Simulation summary

formula	symmetry	case	method	remark	result
Au<sub>2</sub>CuSn<sub>4</sub>	#12	+4.5% (010) biaxial strain	r2SCAN	doubtful	minimum first-shell coordination distance d<sub>min</sub> of Cu 2.728 angstrom
Ag2CuIn4	C2/m	-	r2SCAN	-	minimum first-shell coordination distance d<sub>min</sub> of Cu 2.647 angstrom; maximum first-shell Cu–neighbour separation r<sub>max</sub> 2.718 angstrom